Computed values

- Ru5Pt7 [Cm], neutral Ru vacancy (site 1 of 5), 36-atom cell, Pt-rich: r²SCAN formation energy 0.90 eV
- VW₄Si₁₀ (vanadium tungsten silicide) [Fmmm, No. 69], neutral W vacancy (Vac_{W}) (site 2 of 2), 45-atom cell, chemical potentials of the pure elements: HSE06 (remark: doubtful: it includes the strain energy of another functional's geometry) formation energy 4.04 eV